First-principles data

We ran MS-B86bl on Al2Ga2S5Se (space group C2) and found that its orientationally averaged effective hole mass (harmonic average) is 0.644 m_0.
When HgSrKP (space group F-43m) is calculated with PBEsol, the orientationally averaged effective hole mass (harmonic average) is 0.295 m_0, the polycrystalline shear modulus in the Voigt-Reuss-Hill approximation is 20.78 GPa, the aggregate Young's modulus Y (VRH) is 51.86 GPa, the elastic tensor component C11 is 62.25 GPa and the elastic tensor component C12 is 20.25 GPa.
We ran PBEsol on In2ScYN4 (space group Pmm2) (remark: doubtful) and found that its orientationally averaged effective hole mass (harmonic average) is 0.677 m_0.
We ran r2SCAN+D3(BJ) on Ca2SrBaO8 (space group C2/m) (remark: doubtful) and found that its orientationally averaged effective hole mass (harmonic average) is 2.022 m_0.
When MgCsAs (space group P4/nmm) is calculated with optB88-vdW, the orientationally averaged effective hole mass (harmonic average) is 0.708 m_0.
We ran rVV10 on ScGeSe3 (space group R-3) (remark: doubtful: two programs disagree under rVV10) and found that its orientationally averaged effective hole mass (harmonic average) is 0.851 m_0.
When Sn2Ge2RuP4 (space group P1) is calculated with r2SCAN, the orientationally averaged effective hole mass (harmonic average) is 1.209 m_0, the maximum zone-centre phonon frequency ω_max of the modelled cell is 389.1 cm⁻¹ and the mixing energy relative to Ge4RuP4 and Sn4RuP4 in the P1 structure is 39.19 meV per atom.
When Sc2SSe2 (space group Immm) is calculated with r2SCAN, the orientationally averaged effective hole mass (harmonic average) is 0.333 m_0.
When HgCdCaF6 (space group Imm2) is calculated with HSE06 (remark: doubtful), the orientationally averaged effective hole mass (harmonic average) is 3.128 m_0.
When Zn4Pb2S5Se (space group R3m) is calculated with r2SCAN, the orientationally averaged effective hole mass (harmonic average) is 0.529 m_0.
When Sn4Cs4Br5Cl7 (space group Pm) is calculated with HSE06, the orientationally averaged effective hole mass (harmonic average) is 2.145 m_0 and the maximum zone-centre phonon frequency ω_max of the modelled cell is 268.6 cm⁻¹.
When Ti2LuYN2O4 (space group C2) is calculated with TM, the orientationally averaged effective hole mass (harmonic average) is 0.939 m_0.
We ran r2SCAN on Al3Ga3Sb5As (space group P3m1) and found that its orientationally averaged effective hole mass (harmonic average) is 0.153 m_0.
We ran r2SCAN on Mg2NaRbAs2 (space group P4mm) (remark: doubtful) and found that its orientationally averaged effective hole mass (harmonic average) is 0.653 m_0.
When Ge4SnTe5 (space group R-3m) is calculated with rev-vdW-DF2, the orientationally averaged effective hole mass (harmonic average) is 0.045 m_0.
We ran PBEsol on MgZnBaTe3 (space group Cmcm) (remark: doubtful: the gap is so narrow that the bands may be inverted) and found that its orientationally averaged effective hole mass (harmonic average) is 0.210 m_0.
We ran r2SCAN+D3(BJ)-ATM on Na3Fr2Br5 (space group C2/m) (remark: doubtful) and found that its orientationally averaged effective hole mass (harmonic average) is 2.927 m_0.
When KClF2 (space group R-3m) is calculated with PBEsol (remark: doubtful), the orientationally averaged effective hole mass (harmonic average) is 3.328 m_0.
When ZnSrCaN2 (space group I4mm) is calculated with r2SCAN (remark: doubtful: two programs disagree under PBEsol), the orientationally averaged effective hole mass (harmonic average) is 0.795 m_0.
When ZnCd3STe3 (space group P3m1) is calculated with PBEsol (remark: doubtful: the gap is so narrow that the bands may be inverted), the orientationally averaged effective hole mass (harmonic average) is 0.143 m_0.
When Mg2BaS3 (space group Immm) is calculated with PBEsol, the orientationally averaged effective hole mass (harmonic average) is 0.487 m_0, the polycrystalline shear modulus in the Voigt-Reuss-Hill approximation is 32.52 GPa, the aggregate Young's modulus Y (VRH) is 82.33 GPa, the νH is 0.266 and the aggregate compressional wave velocity VP is 5.423 km s⁻¹.
When Pb4CdS4Se (space group R3m) is calculated with PBEsol, the orientationally averaged effective hole mass (harmonic average) is 0.189 m_0.
When ZnBe3S3Se (space group P3m1) is calculated with mBJ, the orientationally averaged effective hole mass (harmonic average) is 0.642 m_0.
When GaAlAg2S2Te2 (space group P1) is calculated with r2SCAN, the orientationally averaged effective hole mass (harmonic average) is 0.348 m_0, the maximum zone-centre phonon frequency ω_max of the modelled cell is 416.5 cm⁻¹ and the mixing energy relative to AgAlSTe and AgGaSTe in the Cc structure is 0.745 meV per atom.